DFT results

Within r²SCAN, SnAu2Sr2 (C2/c) is found to have a 4d-projected local density of states at the Fermi level per eV per strontium atom of 0.24, a 5d-projected local density of states at the Fermi level per eV per gold atom of 0.041, a 5s-projected local density of states at the Fermi level per eV per tin atom of 0.028 and a 5p-projected local density of states at the Fermi level per eV per tin atom of 0.21. Within r²SCAN, InPd7Ge2 (I4/mmm) is found to have a C11 of 210 GPa, a C12 of 145 GPa, a C13 of 124 GPa, a C33 of 219 GPa, a C44 of 47.3 GPa and a C66 of 76.0 GPa.